DFT results

Formula, System, Functional, Remark, Result
clean W(100) surface, "one impact of a neutral 25 eV He atom, target at 0 K, bombarded at normal incidence, line of incidence 1.41 and 1.74 Å from two W atoms in the top surface plane, depth zero at the highest host atom, negative on the vacuum side", r2SCAN molecular dynamics, "one trajectory, not a mean", kinetic energy (KE) of the substrate atoms at a simulation time of 12.4 fs 0.15 eV; kinetic energy (KE) of the substrate atoms at a simulation time of 13.4 fs 0.43 eV; kinetic energy (KE) of the substrate atoms at a simulation time of 21.9 fs 2.70 eV; kinetic energy (KE) of the substrate atoms at a simulation time of 29.8 fs 4.10 eV; kinetic energy (KE) of the substrate atoms at a simulation time of 34.1 fs 3.67 eV; kinetic energy (KE) of the substrate atoms at a simulation time of 40.3 fs 2.95 eV
Si(100)-2×1 fully covered by F-Si-Si-F dimers, "one impact of a neutral 15 eV Ar atom, incident along the normal, aimed at a point 0.1 Å from the highest atom, which is F, on a line that passes 0.11 Å from F 1.5 Å above the top and 0.60 Å from Si at the top, slab at 0 K, depths below the host's highest atom, negative above it", r2SCAN molecular dynamics, "the total energy wasn't well conserved; one trajectory, not a mean", kinetic energy (KE) of the substrate atoms at a simulation time of 1.3 fs 0.00 eV; kinetic energy (KE) of the substrate atoms at a simulation time of 8.9 fs 0.00 eV; kinetic energy (KE) of the substrate atoms at a simulation time of 16.7 fs 0.10 eV; kinetic energy (KE) of the substrate atoms at a simulation time of 23.9 fs 2.33 eV; kinetic energy (KE) of the substrate atoms at a simulation time of 28.5 fs 5.52 eV; kinetic energy (KE) of the substrate atoms at a simulation time of 70 fs 6.34 eV
clean Pt(111) surface, "one impact of a neutral 6.8 eV Xe atom, θi = 45° from the normal, impact parameters b1 = 1.31 Å and b2 = 1.61 Å (both top-layer Pt), Ts = 0 K, depth = 0 at the topmost host atom, negative above", r2SCAN molecular dynamics, "one trajectory, not a mean", kinetic energy (KE) of the substrate atoms at a simulation time of 1.3 fs 0.00 eV; kinetic energy (KE) of the substrate atoms at a simulation time of 24 fs 0.00 eV; kinetic energy (KE) of the substrate atoms at a simulation time of 44.4 fs 0.00 eV; kinetic energy (KE) of the substrate atoms at a simulation time of 64.8 fs 0.00 eV; kinetic energy (KE) of the substrate atoms at a simulation time of 85.7 fs 0.02 eV; kinetic energy (KE) of the substrate atoms at a simulation time of 108.4 fs 0.21 eV
(0001) surface of graphite, "one impact of a neutral 14 eV Ar atom, θi = 60° from the normal, impact parameters b1 = 1.74 Å and b2 = 1.03 Å (both top-layer C), Ts = 0 K, depth = 0 at the topmost host atom, negative above", r2SCAN molecular dynamics, "one trajectory, not a mean", kinetic energy (KE) of the substrate atoms at a simulation time of 43.7 fs 0.91 eV; kinetic energy (KE) of the substrate atoms at a simulation time of 51.1 fs 1.44 eV; kinetic energy (KE) of the substrate atoms at a simulation time of 70.3 fs 1.85 eV; kinetic energy (KE) of the substrate atoms at a simulation time of 89.6 fs 2.11 eV; kinetic energy (KE) of the substrate atoms at a simulation time of 108.9 fs 1.92 eV; kinetic energy (KE) of the substrate atoms at a simulation time of 128.1 fs 1.59 eV
fluorinated monoclinic HfO2(-111) surface with 18.3 F atoms per nm², "one impact of a neutral 5 eV H atom, incident along the normal, aimed at a point 0.1 Å from the highest Hf atom, on a line that passes 0.54 Å from F 1.8 Å above the top and 0.10 Å from Hf at the top, slab at 0 K, depths below the host's highest atom, negative above it", r2SCAN molecular dynamics, "the total energy wasn't well conserved; one trajectory, not a mean", kinetic energy (KE) of the substrate atoms at a simulation time of 0.3 fs 0.00 eV; kinetic energy (KE) of the substrate atoms at a simulation time of 2.3 fs 0.00 eV; kinetic energy (KE) of the substrate atoms at a simulation time of 4.4 fs 0.00 eV; kinetic energy (KE) of the substrate atoms at a simulation time of 6.6 fs 0.00 eV; kinetic energy (KE) of the substrate atoms at a simulation time of 8.4 fs 0.07 eV; kinetic energy (KE) of the substrate atoms at a simulation time of 9.3 fs 0.21 eV